formula, space group, system, functional, remark, result
single Ru adatom on the Cu(100) surface whose outermost layer is one-quarter Au, -, -, transition-state theory on PBEsol with r2SCAN+rVV10's prefactor, "not checked against measurements; the adatom is metastable, as it's lower once it enters or rearranges the surface; the added element's arrangement is assumed; the prefactor is assumed, and may be tenfold off", exchange rate per path with a surface atom at 25 °C 1.9e+06 s⁻¹; exchange rate per path with a surface atom at 100 °C 3.6e+07 s⁻¹; exchange rate per path with a surface atom at 250 °C 1e+09 s⁻¹; exchange rate per path with a surface atom at 400 °C 6.8e+09 s⁻¹
"ZrCl4 on θ-TaN(0001), clean Ta-terminated slab", -, "coverage 1.12 per nm², intact", r2SCAN+rVV10, "partly dissociated, with a bond stretched by over 18%; the surface is metastable, as it has a lower form; at best metastable, as a reacted form is lower in r2SCAN+rVV10", net Bader charge of the adsorbate -1.44 e; Φ(with adsorbate) − Φ(without adsorbate) -0.53 eV
"rearranged form of α-cristobalite SiO2(101) with NH2, after replacing 4.9 NH2 per nm² by Cl", -, "reaction NH2(surface) + HCl(g) → Cl(surface) + NH3(g), 1.63 nm² cell", r2SCAN+rVV10, "not checked against measurements; the surface is metastable, as it has a lower form", mean reaction energy between zero coverage and this coverage -0.28 eV; mean reaction energy between 3.7 nm⁻² and this coverage -0.25 eV
gaseous acetaldehyde (MeCHO), -, "C atom (bonded to H, O and C), isolated molecule", r2SCAN ΔSCF on r2SCAN+rVV10 geometries, -, "C 1s core-electron binding energy (CEBE) relative to vacuum after calibration to a single measured line 294.06 eV; C 1s chemical shift referenced to the carbon atom bonded to 4 H in the free CH4 molecule 3.22 eV; C 1s XPS shift due to initial-state effects, relative to C with 4 bonded H neighbors in CH4 vapor 3.24 eV; screening term in ΔE_B(C 1s) relative to C bound to 4 H in CH4(g) -0.02 eV"
rutile TiO2 with 1 Mg for Ti and 1 interstitial Mg in 8 formula units, -, "lowest arrangement found, stress-free, space group P1, the ideal rutile cell's axes a ≤ b", LDA, the same calculation in r2SCAN+rVV10 missed its lab check; undoped rutile TiO2 comes out much too soft, "frequency of the a-polarised soft phonon 186 cm-1; ω_soft (E ∥ b) 186 cm-1; c-axis soft-mode frequency 147 cm-1; fractional soft-mode contribution to ε_ion along a 0.14; soft-mode fraction of the ionic dielectric tensor component ε_ion,bb 0.17; soft-mode fraction of the ionic dielectric constant along c 0.25"
Hf3Nb2Ga3, P63/mcm, r2SCAN structure, PBEsol + Boltzmann transport with a constant mean free path, not checked against measurements, "orbital MR (B ⊥ I, Bλ = 100 T nm, three-axis average) 2.8 %; orbital MR (B ⊥ I, Bλ = 1000 T nm, three-axis average) 59 %; longitudinal orbital MR ratio [ρ(B) − ρ(0)]/ρ(0) at Bℓ = 100 T nm, three-axis mean 1.3 %; longitudinal orbital MR ratio [ρ(B) − ρ(0)]/ρ(0) at Bℓ = 1000 T nm, three-axis mean 24 %"
orthorhombic Pca2_1 HfO2 with Gd and Sc on 3.12% and 3.12% of the cation sites and compensating V_O on 1.56% of the O sites, -, "stress-free, one quasi-random Hf30GdScO63 cell", r2SCAN+rVV10, -, "one third of the trace of the static dielectric tensor at fixed strain 20.9; clamped static relative permittivity along a (long axis) 18.6; constant-strain static dielectric constant, b-axis component 22.3; κ along the polar axis c (static, fixed strain) 21.7"
Si–N scission reaction between F⁻ and a water-solvated silicon nitride cluster (Si(NHSiH3)F2-NHSiH3), -, "3 further explicit waters, etchant at 1 mol/L, associative path", PBE0-D3(BJ)/SMD//B3LYP-D4, this method missed its lab check, "Gibbs free energy of the reactant complex relative to the separated reactants at 25 °C 23.6 kJ mol⁻¹; ΔG_TS1 referenced to the separate reactants (Si–O bond making and H transfer, T = 25 °C) 55.3 kJ mol⁻¹; Gibbs free energy of the first intermediate (adduct) relative to the separated reactants at 25 °C 21.4 kJ mol⁻¹; G_rel of the 2nd TS (2 H transfers, T = 25 °C, zero at isolated reactants) 45.4 kJ mol⁻¹; relative Gibbs energy of the adduct INT2 (25 °C, separated reactants as zero) 13.7 kJ mol⁻¹; Gibbs free energy of TS3 (Si-F bond formation) relative to the separated reactants at 25 °C 56.4 kJ mol⁻¹"
W(CH3)6/W(110) adsorption system, -, -, detailed balance with unit sticking on optB88-vdW//rev-vdW-DF2, the same calculation in rev-vdW-DF2 missed its lab check on binding energies, log₁₀ of the desorption rate coefficient in s⁻¹ at 200 °C 7.1; log₁₀ of the desorption rate coefficient in s⁻¹ at 300 °C 8.7; log₁₀ of the desorption rate coefficient in s⁻¹ at 400 °C 9.7
AlBrCl(a) → AlCl(a) + Br(a) on Al3Sc(111)-Al/Sc, -, -, RPBE//rev-vdW-DF2, this method puts whole depositions too far uphill, "surface reaction energy ΔE, each adsorbate in its own cell -0.17 eV"
MoO(OH)Cl2 adsorbed on the Si-terminated (112) surface of tetragonal MoSi2, -, -, rev-vdW-DF2, -, longest Mo-O bond length in the adsorbate 2.33 Å; oxygen–hydrogen bond length in the adsorbate 0.99 Å
ZB gallium monoarsenide, -, "Cl on the As site (ClAs), charge +1, spin 1/2, about C3v symmetry, nucleus: As with 4 Ga at 2.44 to 2.45 Å, 10.19 Å from the atom with the most spin, mean of 3 alike", PBEsol on HSE06 geometries, this charge is never the stable one; the isotropic part lacks core polarization; in a test radical the isotropic part was over 25% off the all-electron value, "A_iso(⁷⁵As) 27.1 MHz; b(⁷⁵As) (anisotropic hf term, A∥ = a + 2b) 0.32 MHz"
Rh (elemental rhodium), Fm-3m, "unsupported 0.76-nm-thick nanosheet with (100) faces, made, 4 atomic layers, with 6.9 O atoms/nm² adsorbed in an ordered layer on the top face, 300 K, current along [011]", PBEsol on rescaled r2SCAN geometries, not checked against measurements; for the clean film: functionals differ widely on its moments, "G_bal/G_bal,clean along the same crystal direction 0.559"
dimerized Si0.5Ge0.5(100)-2×1 with one H adsorbed at each end of every dimer, -, "reaction Si-H* + SiH2Cl2 → Si-SiH2Cl* + HCl (ligand exchange on a hydrogen-ended surface), 1.22 nm² cell", RPBE//r2SCAN+rVV10, not checked against measurements; one random arrangement of the alloy, "reactant adsorption energy (negative if bound) 0.27 eV; reaction energy from separated reactants to separated products 0.80 eV; pre-desorption reaction energy, from separated reactants to adsorbed products 1.12 eV; E_des of the gaseous product -0.33 eV"
zinc-blende GaP, F-43m, "Mn on Ga's site, in its lowest form at each charge", DD-r2SCAN, not checked against measurements, "relaxation volume of the defect with charge 0 2.5 Å^3; (dE_f/dε_∥)_min over orientations, (001) biaxial strain, tension positive, q = 0 -83 meV/%; biaxial strain coefficient of the defect formation energy ((001) plane, tensile positive), highest value over all orientations, charge state 0 17 meV/%; dE_f/dε for uniaxial stress ∥ [110] (ε > 0 in tension, q = 0, min. over orientations) -40 meV/%; rate of change of the formation energy with uniaxial-stress tensile strain along [110], q = 0, highest value over orientations 8 meV/%"
surface step CH3* + O* → CH2* + OH* on the (111) face of platinum, -, -, harmonic transition-state theory on RPBE//rev-vdW-DF2, -, "log10 of the forward rate constant in s⁻¹ at 200 °C, per site at unit coverages -2.9; log10 of the forward rate constant in s⁻¹ at 300 °C, per site at unit coverages -0.2; log10 of the forward rate constant in s⁻¹ at 400 °C, per site at unit coverages 1.6; common logarithm of the rate constant of the back reaction in s⁻¹ per site, at 300 °C and unit coverages 2.1"
amorphous AlN, -, one H2 molecule, transition-state theory on rev-vdW-DF2 on r2SCAN+rVV10 geometries, "not checked against measurements; a learned potential made the glass; for the intact gas, which may also react with the glass; may be too low, as a cell with no path isn't counted; uncertain by an order of magnitude or more; a real film may be far more permeable", "4-cell median of log₁₀ permeability at 25 °C in the dilute limit, with permeability in mol·m/(m²·s·Pa) -86.4; 4-cell median of log₁₀ permeability at 200 °C in the dilute limit, with permeability in mol·m/(m²·s·Pa) -59.5; 4-cell median of log₁₀ permeability at 400 °C in the dilute limit, with permeability in mol·m/(m²·s·Pa) -46.0"
monoclinic hafnium(IV) oxide, P21/c, "Mo on the Hf site (MoHf), net spin 1 μB at charge -3 and 0 μB at charge -4, in a metastable form at charge -3", HISS, one charge is never the lowest (negative U); this method missed its lab check, (4-/3-) transition level above the valence band 6.46 eV; (4-/3-) transition level below the conduction band 0.12 eV
reaction Cu(P(CH3)3)(acac)(g) + 3 Al(C2H5)3(g) → CuAl2(s) + Al(C2H5)2(acac)(g) + P(CH3)3(g) + 7 C2H4(g) + 7/2 H2(g), -, acac: acetylacetonate, rev-vdW-DF2, "this method missed its lab check, putting depositions too far uphill", "reaction energy (electronic) 3.34 eV; free energy change of the reaction at 200 °C, 1 bar of each gas -2.68 eV; free energy change of the reaction at 300 °C, 1 bar of each gas -3.72 eV; free energy change of the reaction at 400 °C, 1 bar of each gas -4.76 eV"
near-interfacial O_i defect in a SiO2/Si3N4 stack, -, "1.9 Å into the amorphous SiO2 from interface 1, bonded to 2 Si at charge +2, bonded to 2 Si at charge -2", r2SCAN, one site in one model; includes a wider rearrangement of the stack; the defect moves or rebonds away from this site; not converged with the cell's size; the same calculation in HSE06 missed its lab check, (+1/0) charge transition level above the VBM of amorphous Si3N4 0.33 eV
bare Mo(110), -, "surface Mo atom (bonded to 10 Mo, and to C and Co of the adsorbate; 0.1 Å above the adsorbate-free surface's top heavy atom; one of 2 alike) beside intact adsorbed CoCp2, coverage 0.89 per nm²", r2SCAN ΔSCF on r2SCAN+rVV10 geometries, "its lab check passed, but had no case like this; partly dissociated, with a bond stretched by over 18%", "BE(Mo 3d5/2) relative to the Fermi edge with single-line experimental calibration 227.89 eV; Mo 3d5/2 CLS relative to the substrate component -0.01 eV; Mo 3d5/2 CLS in the initial-state approximation, relative to the substrate peak 0.06 eV; final-state contribution to the Mo 3d5/2 core-level shift relative to the substrate peak -0.07 eV"
wurtzite gallium mononitride, -, "H interstitial paired with P on the N site (H_{i}–P_{N}), charge +1, Cs symmetry, local vibrational mode: the 3rd highest of 6 found about its light atoms", PBEsol at r2SCAN's lattice, the structure may be metastable in r2SCAN; may lie within the host's longitudinal optical band, vibrational frequency in the harmonic approximation 736 cm-1
stack of SiO2 on Si(111) (model 2), -, interface 1, HSE06, one small model of the interface; this method missed its lab check, "valence band edge of Si relative to that of amorphous SiO2 3.80 eV; conduction band offset, E_C(a-SiO2) − E_C(Si) 2.55 eV"
amorphous In-Ga-Zn oxide (In:Ga:Zn = 1:1:4), -, "Zn atom (bonded to 4 O; 3.02 Å from the defect) at interstitial H (charge -1; as H on metal; nearest metals Ga at 1.5 Å, Ga at 2.3 Å, Zn at 2.5 Å, Zn at 3.0 Å and Ga at 3.1 Å)", r2SCAN, "not checked against measurements; a learned potential made the glass; usually not the lowest form at this charge; without the cell's charged background, about 0.2 eV higher per unit of positive charge; with the core hole its sign may differ", "Zn 1s XPS binding energy shift (initial-state approximation) referenced to the mean of all Zn sites in the defect-free film -0.25 eV; Zn 1s binding energy shift in the initial-state approximation, relative to the same atom without the defect -0.42 eV"
tetragonal perovskite barium metatitanate, -, "Ge on the Ba site (GeBa), with the pure elements as reservoirs", r2SCAN with HSE06 band edges, the perfect host is probably unstable at 0 K; not checked against measurements, E_form (E_F at midgap) 5.07 eV; favoured charge state with the Fermi energy at the middle of the band gap 1 e
the gas-phase dissociation GaHMeCl⁺ → GaHMe + Cl⁺, -, -, ωB97M-V//ωB97X-D3(BJ), not checked against measurements, fragmentation energy at 0 K 7.84 eV
low-density a-InGaZnO4 (ρ = 5.53 g/cm³), -, "H atom (of a hydroxyl; nearest O at 0.968 and 2.24 Å; its O has Zn at 2.05 Å (which has 4 O), In at 2.16 Å (6 O), In at 2.57 Å (6 O)) at interstitial H (charge +1; as a hydroxyl; nearest metals Zn at 2.4 Å, In at 2.6 Å, In at 2.7 Å, Ga at 2.9 Å and In at 3.4 Å)", HSE06 on r2SCAN geometries, "such values missed their lab check, which had only other elements; a learned potential made the glass; includes a lasting rearrangement of the glass", ²H quadrupolar coupling constant (C_Q) 0.299 MHz; η (EFG) 0.01
"amorphous Si3N4 film surface with NH2 and NH site densities of 4.3 and 4.3 nm⁻², respectively", -, "reaction [C7H5O2]* + HfCl4 → Cl* + [C7H5O2]HfCl3 at a full inhibitor layer of benzoic acid (bound by PhCOOH + NH2* → C7H5O2* + NH3; 4.3 per nm²), less one molecule per cell,, 1.16 nm² cell, gas at 10 Pa", transition-state theory on r2SCAN+rVV10, not checked against measurements; its edge-sharing tetrahedra may be unusually reactive; one patch of a glass that a learned potential made; the slab has a lower form; with estimated vibrations, "log10(net TOF / s⁻¹) at 150 °C, without competing reactions -17.5; log10(net TOF / s⁻¹) at 250 °C, without competing reactions -14.5; log10(net TOF / s⁻¹) at 350 °C, without competing reactions -12.5"
elementary step Al(C2H5)2Br* + * → Al(C2H5)Br* + C2H5* on Al-terminated Al3Ti(110), -, -, rev-vdW-DF2, "this method missed its lab check; no saddle, as the path falls straight to the products; a reactant or product has no intact minimum", peak energy of the proposed reaction pathway with respect to the gaseous reactant -1.44 eV
gaseous HSCH2CH2SH, -, "name: 1,2-ethanedithiol", ωB97M-V//ωB97X-D3(BJ), -, vertical ionization potential 9.31 eV; adiabatic ionization energy 8.54 eV
gas-phase reaction HfCl4 + B(OH)(OSiH3)2 → Hf(OB(OSiH3)2)Cl3 + HCl, -, second reactant: a molecular model of boron's hydroxyl; surface modeled: silica, ωB97M-V//ωB97X-D3(BJ), "another of the model's groups binds in the highest saddle, which may lie too low", quantum tunnelling correction factor at 100 °C from the Eckart model for the highest transition state 1; quantum tunnelling correction factor at 200 °C from the Eckart model for the highest transition state 1; quantum tunnelling correction factor at 300 °C from the Eckart model for the highest transition state 1; quantum tunnelling correction factor at 400 °C from the Eckart model for the highest transition state 1
reaction CNH* → NH* + C* on Ni/Si-terminated NiSi(010) (axes b < a < c), -, -, r2SCAN+rVV10//rev-vdW-DF2, not checked against measurements, "surface reaction energy ΔE, each adsorbate in its own cell -0.93 eV"